(101) surface of α-cristobalite SiO2 with 4.9 Q³ silanols/nm², band of the bend of OH bonded to Hf and Si (one mode per cell) at the reacting site before the step O-HfCl3* + iPrOH → O-HfCl2(OiPr)* + HCl (earlier: HfCl4 binds at O-H and loses Cl as HCl), in-plane cell area of 1.6 nm² by r²SCAN+rVV10 (remark: not checked against measurements) → infrared intensity (per cell, field normal to the surface) 110 km/mol
hydrogen-terminated silicon (100)-(2×1) with one hydrogen atom at each end of every dimer, band of the N-C stretch of CH2 bonded to C and N (mixed with the N-C stretch of CH3 bonded to N; one mode per cell) at the reacting site after the step Si-H* + Hf(NEtMe)4 → Si-NEtMe* + HfH(NEtMe)3, in-plane cell area of 1.2 nm² by r²SCAN+rVV10 (remark: not checked against measurements; the product may have lower forms) → infrared intensity (per cell, field normal to the surface) 2.0 km/mol
β-Si3N4(0001) with 6.0 NH2 and 6.0 NH per nm², band of the rock of CH2 bonded to C and N (mixed with the rock of CH3 bonded to C; rock of CH3 bonded to N; the higher in wavenumber of 2 such; one mode per cell) at the reacting site after the step N-Hf(NH2)(NEtMe)2* + NH3 → N-Hf(NH2)2(NEtMe)* + HNEtMe (earlier: Hf(NEtMe)4 binds at N-H and loses NEtMe as HNEtMe, then NH3 replaces the grafted group's NEtMe with NH2, releasing HNEtMe), 1.5 nm² cell by r²SCAN+rVV10 (remark: not checked against measurements; the product may have lower forms) → infrared intensity (per cell, field normal to the surface) 1.7 km/mol
a-InGaZnO4 (6.9 OH/nm²), band of the Ga-O stretch of OH bonded to Ga (one mode per cell) at the reacting site before the step O-H* + O-Si(SiCl3)Cl2* → (O)2Si(SiCl3)Cl* + HCl (earlier: Si2Cl6 binds at O-H and loses Cl as HCl; SiCl3 = trichlorosilyl), in-plane cell area of 1.2 nm² by rev-vdW-DF2 (remark: not checked against measurements; one small patch, and a learned potential made the glass) → infrared intensity (per cell, field normal to the surface) 14 km/mol